DFT results

[r2SCAN] Ca5Pt3 intermetallic [I4/mcm]: mean atomic volume = 25.2 Å^3/atom
[r2SCAN] Sc6Hf3Zr [P21/m]: mean atomic volume = 23.6 Å^3/atom
[r2SCAN] ZrRuSn intermetallic [P-62m]: mean atomic volume = 18.7 Å^3/atom
[r²SCAN+rVV10] Ba2GeS5 [Cm]: mean atomic volume = 27.1 Å^3/atom